First-principles data

Task: estimate the WC result for the (001) surface of CdAs2 (space group P41212) (10.3 Å film).
Answer: conduction band minimum below the vacuum level 3.4 eV